compound  symmetry  method  result
SrCuGe  P-6m2  GGA-PBEsol  V/N 22.7 Å^3/atom
ScRhH<sub>6</sub>  R-3m, rhombohedral  GGA-PBEsol  lowest zone-center optical phonon frequency (negative if imaginary) 42.97 cm⁻¹